{"formula": "H_i defect in amorphous In-Ga-Mg oxide, cation ratio In:Ga:Mg = 1:1:1", "case": "charge +1, as a hydroxyl whose O is bonded to Mg at 2.10 Å, In at 2.12 Å, Mg at 2.34 Å, with the next O 1.9 Å from H", "xc": "r²SCAN", "remark": "a learned potential made the glass; this method's wavenumbers just missed their lab check", "harmonic O-H stretch wavenumber [cm-1]": 3418, "O-H bond length [Å]": 0.982, "Bader charge of H [e]": 0.59}
{"formula": "WSe2", "case": "Se PKA, 2H polytype, bonded to 3 W, 168-atom cell at 0 K, at r2SCAN+rVV10's lattice, kicked about 3° off [11-20], 47° from pointing at a bonded neighbour, on a line that passes 0.2 Å from the Se atom 3.3 Å ahead", "xc": "r2SCAN molecular dynamics", "remark": "not checked against measurements; from the kinematics of one head-on collision with a free atom", "minimum H ion energy to give the threshold recoil (for any lasting damage) [eV]": 571, "minimum He ion energy to give the threshold recoil (for any lasting damage) [eV]": 155, "minimum B ion energy to give the threshold recoil (for any lasting damage) [eV]": 67.0, "minimum F ion energy to give the threshold recoil (for any lasting damage) [eV]": 45.4, "minimum Ar ion energy to give the threshold recoil (for any lasting damage) [eV]": 31.8, "minimum As ion energy to give the threshold recoil (for any lasting damage) [eV]": 28.4}
{"formula": "bare amorphous Al2O3", "case": "recoil ejection of O from the surface, kick along the outward normal to the O atom, which has 2 O-Al bonds to the surface and is outermost, 1.11 nm² cell at 0 K", "xc": "r2SCAN molecular dynamics", "remark": "not checked against measurements; a weaker kick sends it skimming sideways, and might free it in the end; a learned potential made the glass; from the kinematics of one elastic head-on hit from behind, so not a sputtering threshold", "minimum He ion energy to give the threshold recoil [eV]": 17.2, "minimum Ne ion energy to give the threshold recoil [eV]": 11.2, "minimum Ar ion energy to give the threshold recoil [eV]": 13.5, "minimum Kr ion energy to give the threshold recoil [eV]": 20.5, "minimum Xe ion energy to give the threshold recoil [eV]": 28.5, "minimum electron energy to give the threshold recoil [keV]": 75.0}
{"formula": "bilayer of GaSe-type GaInS2 (S-In-Ga-S from the bottom) on ZrS2 in AbC AccA stacking", "case": "sites lettered from the bottom, anions in capitals, strained to a common lattice", "xc": "rev-vdW-DF2 with spin-orbit coupling", "remark": "not checked against measurements", "valence band maximum relative to the vacuum above (at 0.24 of the way from Γ to K) [eV]": -6.207, "share of the valence band maximum on layer 1 from the bottom [%]": 34, "share of the valence band maximum on layer 2 from the bottom [%]": 66, "conduction band minimum relative to the vacuum above (at M) [eV]": -5.088, "share of the conduction band minimum on layer 1 from the bottom [%]": 99, "share of the conduction band minimum on layer 2 from the bottom [%]": 1}
{"formula": "4H-SiC", "sg": "P63mc", "case": "As on Si's site next to B on C's site, 4H polytype, charge +1, spin 1/2, on the quasi-cubic site of C and the quasi-cubic site of Si, about C1 symmetry, nucleus: Si with 3 C at 1.88 to 1.89 Å and 1 B at 1.93 Å, 1.93 Å from the atom with the most spin", "xc": "r2SCAN on HSE06 geometries", "remark": "probably depends on the cell's size; the isotropic part lacks core polarization", "isotropic ²⁹Si hyperfine coupling a [MHz]": 17.6, "axial ²⁹Si hyperfine coupling b (A∥ = a + 2b) [MHz]": 0.47}
{"formula": "α-GaN", "case": "vacancy–Sc complex (V_Ga–Sc_Ga), charge -2, spin 1/2, about C1 symmetry, nucleus: Sc with 4 N at 1.94 to 2.17 Å, part of the defect, 4.59 Å from the atom with the most spin", "xc": "r2SCAN on HSE06 geometries", "remark": "transition-metal guests' couplings missed their lab check", "isotropic ⁴⁵Sc hyperfine coupling a [MHz]": -0.30, "axial ⁴⁵Sc hyperfine coupling b (A∥ = a + 2b) [MHz]": -0.38}
{"formula": "uncovered (110) surface of GeO2 with the rutile structure", "case": "ordered monolayer of the carboxylic acid C9H18O2 (R-COOH → RCOO* + H*, R = octyl, H* on a surface anion), 2.8 molecules per nm², 1 per cell", "xc": "BEEF-vdW on rev-vdW-DF2 geometries", "remark": "this kind of calculation missed its lab check; sensitive to the slab's thickness; such changes were mostly too negative", "change in work function on coating (the step in the vacuum level, with no band bending) [eV]": -2.54}
{"formula": "perovskite SrHfO3 with 1 Bi and 1 K for Sr per 8 formula units", "case": "lowest arrangement found, stress-free, space group Pm, pseudocubic axes a ≤ b ≤ c", "xc": "LDA", "remark": "the same calculation in r2SCAN+rVV10 missed its lab check; the cell is polar, so this may be a frozen ferroelectric's response", "soft-mode frequency along a [cm-1]": 44, "soft-mode frequency along b [cm-1]": 53, "soft-mode frequency along c [cm-1]": 61, "soft-mode share of the ionic permittivity along a": 0.32, "soft-mode share of the ionic permittivity along b": 0.26, "soft-mode share of the ionic permittivity along c": 0.12}
{"formula": "amorphous In-Ga oxide (In:Ga = 1:5)", "case": "Ga atom (bonded to 4 O at 1.82 to 1.84 Å), defect-free, quenched sample 6", "xc": "LAK on r2SCAN geometries", "remark": "such values missed their lab check; a learned potential made the glass", "quadrupole coupling C_Q of ⁷¹Ga [MHz]": -10.5}
{"formula": "polar orthorhombic (Pca21) ZrO2 with Nd on 6.25% of the cation sites and compensating vacancies on 1.56% of the O sites", "case": "clamped to the polar phase's (111) plane at -2% biaxial strain, in its own lowest orientation, one quasi-random Zr30Nd2O63 cell", "xc": "r2SCAN+rVV10", "remark": "not checked against measurements; 4f levels left out", "calculated band gap (counting any defect levels) [eV]": 4.03}
{"formula": "cleavage of hydrogen from surface-bound CH2CH(CH2)NH2, with CH2CH(CH2)NH and H both staying adsorbed, on NiAl(100) terminated by aluminum", "xc": "rev-vdW-DF2", "remark": "this method missed its lab check", "activation barrier from the adsorbed reactant [eV]": 1.23}
{"formula": "reaction MoCp(CO)2(NO)* → MoCp(CO)2* + NO* on Mo(321) precovered with 10.8 H per nm²", "case": "1.67 nm² cell", "xc": "harmonic transition-state theory on RPBE//rev-vdW-DF2", "remark": "a lower path, on which other bonds change too, may exist; may be too fast, as any rise to the separated fragments isn't counted", "log10 of the reaction probability per collision from the gas (300 °C, if the layer doesn't block it)": -3.2}